Within SevenNet-l3i5 (machine-learned potential), tetragonal W5V4 (No. 139) is found to have an energy of formation of -0.1 eV per atom.

tetragonal CuRu2Sc3 (No. 123) was studied in HSE (remark: doubtful: it includes the strain energy of another functional's geometry), where its energy of formation equals -0.6 eV per atom.

hexagonal CuCaSb (No. 194) was studied in MACE-MPA-0 (machine-learned potential), where its energy of formation equals -0.7 eV per atom.

Within HSE, Sn2TiO4 (P42/mbc) (remark: doubtful: it includes the strain energy of another functional's geometry) is found to have an energy of formation of -2.1 eV per atom.

monoclinic Nb2Mg2O7 (No. 12) was studied in optPBE-vdW (remark: doubtful: it includes the strain energy of another functional's geometry), where its energy of formation equals -3.0 eV per atom.

Within optB88-vdW, monoclinic Sn2GaIn6 (No. 12) (remark: doubtful: it includes the strain energy of another functional's geometry) is found to have an energy of formation of 0.1 eV per atom.

Within HSE, tetragonal AgTaHf (No. 129) (remark: doubtful: it includes the strain energy of another functional's geometry) is found to have an energy of formation of 0.0 eV per atom.

tetragonal HfGeO4 (No. 141) was studied in OFR2, where its energy of formation equals -2.7 eV per atom.